Simulation summary

[transition-state theory with Eckart tunneling on ωB97M-V//ωB97X-D3(BJ)] gas-phase abstraction Ru(MeCp)2 + H → Ru(cyclo[C(CH2)CHCHCHCH])(MeCp) + H2 (remark: not checked against measurements): log10 k at 100 °C (high-pressure limit, k in cm³ molecule⁻¹ s⁻¹) = -14.6, log10 k at 200 °C (high-pressure limit, k in cm³ molecule⁻¹ s⁻¹) = -13.7, log10 k at 300 °C (high-pressure limit, k in cm³ molecule⁻¹ s⁻¹) = -13.0, log10 k at 400 °C (high-pressure limit, k in cm³ molecule⁻¹ s⁻¹) = -12.5
[r²SCAN molecular dynamics] pristine Si(100) in the p(2×2) buckled-dimer reconstruction after an uptake of 16.9 F atoms nm⁻², recoil ejection of F from the surface, 4.419 eV F recoil perpendicular to and away from the surface, outermost site, 1 F–Si surface bond, cell area 1.18 nm², 0 K, one run (remark: may be off, as the trajectory didn't conserve energy well): ejection angle from the surface normal as the F3Si clears the surface = 28 degrees, lateral kinetic energy of F3Si as it clears the surface = 0.09 eV, internal kinetic energy E_kin,int of F3Si on clearing the surface = 0.74 eV, slab kinetic energy at the moment of F3Si escape = 0.37 eV, maximum atomic displacement in the slab as the F3Si clears the surface = 0.99 Å
[r²SCAN on HSE06 geometries] 4H-SiC (space group P63mc), C on Si's site next to interstitial C, 4H polytype, charge +1, spin 1/2, on the quasi-cubic site of Si, about Cs symmetry, nucleus: C with 1 C at 1.47 Å and 3 Si at 1.92 to 2.04 Å, 2.41 Å from the atom with the most spin (remark: in a test radical the isotropic part was over 25% off the all-electron value): A_iso(¹³C) = 35.0 MHz, ¹³C anisotropic hyperfine parameter b (A∥ = a + 2b) = 2.59 MHz
[r2SCAN] amorphous In-Ga-Zn oxide (In:Ga:Zn = 1:3:6), O atom (bonded to 4 Zn; 3.94 Å from the defect) at an O vacancy (charge +2; the missing O was bonded to 1 Ga and 3 Zn; nearest metals Zn at 2.2 Å, Ga at 2.3 Å, Zn at 2.5 Å, Zn at 2.6 Å and Ga at 3.1 Å) (remark: such values missed their lab check; a learned potential made the glass; includes a lasting rearrangement of the glass; the sign means little, as η is near 1): ¹⁷O C_Q = 1.67 MHz, quadrupolar asymmetry parameter ηQ = 0.95